Computed values

crystal, system, method, remark, "ε(+1/0) − E_VBM, 4H-SiC [eV]", "ε(0/-1) − E_VBM, 4H-SiC [eV]"
near-interface Si dangling bond with three C neighbours at nitrided SiO₂ on the (0001) and (000-1) faces of 4H-SiC, "0.7 Å into the 4H-SiC from interface 1, the Si face, (0001), of 4H-SiC against nitrided SiO2", r²SCAN, one site in one model; the same calculation in HSE06 failed its lab check, 1.07, 2.44